Computed values

| formula | space group | case | method | remark | result |
|---|---|---|---|---|---|
| (010) AgInMgSe$_{3}$ surface | Cm | d$_{slab}$ = 8.5 Å | TASK | - | calculated direct band gap 2.539 eV |
| SrPtZn | P-62m | (10-10) surface, 6.3 Å film | DFT (r2SCAN) | - | surface energy γ 0.89 J/m² |
| AlNb$_{3}$V$_{8}$ | P3m1 | - | DFT (r2SCAN) | - | a 5.014 Å; unit-cell edge length c 8.183 Å |
| (10-10) BaInPd surface | P-62m | d$_{slab}$ = 6.7 Å | HISS | doubtful | density of states within about 0.2 eV of the Fermi energy 0.474 states/eV per atom |